SrTeSe3 [#19] by r2SCAN+rVV10 -> shallow-acceptor binding energy (hydrogenic effective-mass model) 11.2 meV, effective acceptor Bohr radius a_A 23.5 angstrom, ε_static (point-charge screening) 27.3
Li2Pb2TeSe2 [#166] by r2SCAN+rVV10 -> shallow-acceptor binding energy (hydrogenic effective-mass model) 3.1 meV, effective acceptor Bohr radius a_A 52.5 angstrom, hydrogenic donor binding energy 4.2 meV, orbit radius of a donor electron in the hydrogenic model 36.5 angstrom, ε_static (point-charge screening) 44.3
Pb4SiS5 [P1] by r²SCAN -> shallow-acceptor binding energy (hydrogenic effective-mass model) 24.5 meV, effective acceptor Bohr radius a_A 12.7 angstrom, ε_static (point-charge screening) 23.1
Li3TeF [#221] by r²SCAN -> shallow-acceptor binding energy (hydrogenic effective-mass model) 22.6 meV, effective acceptor Bohr radius a_A 13.6 angstrom, hydrogenic donor binding energy 25.72 meV, orbit radius of a donor electron in the hydrogenic model 12.5 angstrom, ε_static (point-charge screening) 21.8